Task: estimate the r²SCAN result for a neutral O vacancy in SrHfO₃ [R-3] (30-atom cell).
Answer: mean outward shift of the defect site's first shell of neighbours 0.036 Å and largest shift of a host atom 0.107 Å

Task: estimate the r²SCAN result for AlZrTe [P4/nmm].
Answer: lattice constant a 4.593 Å, lattice constant c 6.554 Å, density 5.904 g/cm³, mean distance to the nearest neighbour 2.786 Å and mean distance from Te to its 9 nearest neighbours 3.103 Å

Task: estimate the EV93 result for SrCuMnSe₃ [P2₁/m].
Answer: density of states within about 0.4 eV of the Fermi level 0.461 states/eV per atom, spin polarisation near the Fermi level 77.73 % and largest spin moment on one atom 3.949 μB

Q: What does BLYP give for In substituting for Cd (next to 1 S, 1 Se and 2 Te) in Cd4SSe2Te [Pma2] (1 in 16) (remark: doubtful: it includes the strain energy of another functional's geometry)?
A: The substitution energy is 0.58 eV.

Task: estimate the SevenNet-0 (machine-learned potential) result for Hf substituting for Zr in Sc3Zr [P-6m2] (1 in 9).
Answer: substitution energy 0.06 eV

Task: estimate the rev-vdW-DF2 result for a neutral Ga vacancy in Ba₄Ag₂Ga [R-3m] (28-atom cell, from the pure elements) (remark: doubtful: it includes the strain energy of another functional's geometry).
Answer: defect formation energy 0.90 eV

Q: What does LAK give for ordered Sc₀.₁Ga₀.₁Al₀.₈N [Cm] (remark: doubtful: it includes the strain energy of another functional's geometry)?
A: The energy of formation is -1.48 eV/atom.

Task: estimate the HSE result for neutral antisite Pt on the Ca sublattice in Ca₂PtO₄ [Pbam] (28-atom cell).
Answer: calculated widest gap near the Fermi level 2.335 eV and calculated gap between filled and empty levels 2.335 eV